formula	space group	theory	γ_surf [J/m²]
CrB-type tungsten monoboride(150)	-	r²SCAN	2.8
tetragonal TiFePt2(111)	P4/mmm	r²SCAN	2.0